r2SCAN+U, Reuss's bound at 300 K predicts that Gd2MoO6 (C2/c) has a r2SCAN+U Reuss bulk modulus BR at 300 K of 112.0 GPa.
r2SCAN gives Nb7IrGa24 (P4/mmm) a total magnetic moment per atom of 0.0 Bohr magnetons per atom.
r2SCAN predicts that monoclinic Ba6Ga2O (#14) has a G-modulus of 10 GPa and an E-modulus of 26 GPa.
r2SCAN predicts that PbMgO3 (R-3) has a total magnetic moment per atom of 0.0 Bohr magnetons per atom.
r2SCAN gives a (2 -1 0)-oriented triclinic Sr3PbI8 surface (#2) a γ_surf of 0.2 J m⁻².
r2SCAN's bands and phonons, by Fröhlich's formula predicts that monoclinic ordered Sc0.125Ga0.875N (#8) has a larger of the electron and hole Fröhlich coupling constants, using r2SCAN phonons of 1.3.
r2SCAN predicts that tetragonal Pd2Bi (#139) has a volume of 19 A^3/atom.
the study of a defect (r2SCAN+rVV10, against HSE06's band edges) predicts that Na on Hg's site in cinnabar (HgS) (P3221) has a defect formation energy E_f (EF at midgap, most favorable chemical potentials) of 0.33 eV.